Compound & Space group & Case & Functional & Remark & Result \\
\hline
A15 Mo3Si & Pm-3n & Mn substituting for Si, 1 in 8 & HLE17 & - & density of electronic states g(E) within roughly 0.4 eV on either side of the Fermi level 0.532 states/eV per atom; degree of spin polarisation around E$_{F}$ -1.51 %; net spin magnetisation per cell 4.121 Bohr magnetons; maximum site-projected spin moment 3.751 Bohr magnetons \\
Tl$_{2}$MnCl$_{2}$Br$_{4}$ (101) surface & I4/mmm, No. 139 & 17.1 Å thin film & r2SCAN+rVV10 & - & electron affinity 6.07 eV \\
ZrRh$_{3}$Zn$_{2}$ & P$\bar{3}$m1, No. 164 & $\mathrm{Nb_{Zr}}$, on 1 of 6 sublattice sites & r2SCAN+SOC & - & density of electronic states g(E) within roughly 0.4 eV on either side of the Fermi level 0.345 states/eV per atom \\
ScAgZn$_{2}$ (110) surface & F$\bar{4}$3m, No. 216 & 9.0 Å thin film & DFT-HSE06 & - & density of electronic states g(E) within roughly 0.2 eV on either side of the Fermi level 0.327 states/eV per atom \\
La6In2Au10Ag3Ga9 & C2 & close pair & DFT-PBEsol & - & minimum In–In separation 3.099 angstrom \\
HT-TiPtGe (001) surface & Pnma, No. 62 & 11.2 Å thin film & DFT-r2SCAN & - & calculated E$_{gap}$ 0.00 eV \\
ZrTeS$_{4}$ & - & $\mathrm{Sb_{S}}$ (next to 2 Te and 1 Zr) in a sheet, on 1 of 48 sublattice sites & r2SCAN+D3(BJ)-ATM & doubtful: the cells may differ in a second way, such as a distortion that only some of them made, so their differences needn't come from the stated change & IP 6.25 eV \\
InAu$_{2}$Sb & P$\bar{6}$m2, No. 187 & $\mathrm{Au_{In}}$ (q = 0), calculated in a cell of 32 atoms & DFT-r2SCAN & - & mean outward relaxation of the nearest neighbours around the defect -0.007 angstrom; largest atomic shift in the host crystal 0.023 angstrom \\
SrTl$_{2}$O$_{2}$ & R$\bar{3}$m, No. 166 & free-standing 2D crystal, 1-layer & rVV10 & - & cleaving energy 0.44 J m-2 \\
Sc$_{5}$Co$_{2}$As & Fmmm, No. 69 & $\mathrm{Pb_{As}}$, on 1 of 4 sublattice sites & vdW-DF3-opt2 & doubtful: it includes the strain energy of another functional's geometry & ΔE$_{sub}$ 1.89 eV \\
Nb$_{2}$FeB$_{2}$ & P4/mbm, No. 127 & - & SCAN+rVV10 & - & density of electronic states g(E) within roughly 0.4 eV on either side of the Fermi level 0.372 states/eV per atom; degree of spin polarisation around E$_{F}$ 16.62 %; maximum site-projected spin moment 2.081 Bohr magnetons \\
Ba$_{2}$RuO$_{2}$Se$_{2}$ (010) surface & C2/m, No. 12 & 10.0 Å thin film & DFT-HSE06 & doubtful: it includes the strain energy of another functional's geometry & E$_{surf}$ 0.63 J m-2 \\
NbRhNi$_{2}$ & P4/mmm, No. 123 & - & DFT (LDA) & - & density of electronic states g(E) within roughly 0.4 eV on either side of the Fermi level 0.658 states/eV per atom \\
Sr2IrGe & Amm2 & (010) surface, 11.8 Å film & BLYP & - & calculated E$_{gap}$ 0.00 eV \\
LaNi$_{2}$In (10$\bar{1}$0) surface & R$\bar{3}$m, No. 166 & 7.7 Å thin film & DFT-r2SCAN & - & density of electronic states g(E) within roughly 0.2 eV on either side of the Fermi level 0.653 states/eV per atom \\
LaRhGe2 & Cmcm & (001) surface, 8.7 Å film & PET-MAD-S 1.6 (machine-learned potential) & - & E$_{surf}$ 1.07 J m-2 \\
Cs$_{2}$AgNbS$_{4}$ (010) surface & Fddd, No. 70 & 10.6 Å thin film & DFT-PBEsol & - & electron affinity 3.25 eV \\
V$_{4}$AuAlC$_{2}$ & P$\bar{6}$m2, No. 187 & $\mathrm{Au_{Al}}$ (q = 0), supercell size: 32 atoms, reference: pure elements & PET-OMat-S (machine-learned potential) & - & formation enthalpy 0.35 eV \\
Zr$_{5}$Ti$_{3}$N$_{8}$ & Cmm2, No. 35 & $\mathrm{Ta_{Zr}}$ (site 1 of 4), on 1 of 10 sublattice sites & r2SCAN+SOC & - & density of electronic states g(E) within roughly 0.4 eV on either side of the Fermi level 0.377 states/eV per atom \\
Al$_{16}$P$_{10}$SiAs$_{5}$ & Cc, No. 9 & widely separated impurity pair & DFT-HSE06 & doubtful: it includes the strain energy of another functional's geometry & defect–defect interaction energy (negative if attractive) -0.062 eV \\
RbLaSe$_{2}$ (11$\bar{2}$0) surface & R$\bar{3}$m, No. 166 & 8.8 Å thin film & DFT-r2SCAN & - & electron affinity 1.91 eV \\
Sc$_{2}$Pt$_{3}$CuSi$_{4}$ & P$\bar{4}$m2, No. 115 & $\mathrm{Si_{Pt}}$ (q = 0) (5-fold site), calculated in a cell of 40 atoms & DFT-HSE06 & - & density of electronic states g(E) within roughly 0.4 eV on either side of the Fermi level 0.302 states/eV per atom \\
Y8GeP3Te4 & R-3m & I substituting for Te (site 1 of 2), 1 in 8 & PET-OMat-S (machine-learned potential) & - & ΔE$_{sub}$ 0.92 eV \\
In$_{2}$NAs (110) surface & Pmc2$_{1}$, No. 26 & 6.7 Å thin film & DFT-r2SCAN & - & E$_{surf}$ 0.57 J m-2 \\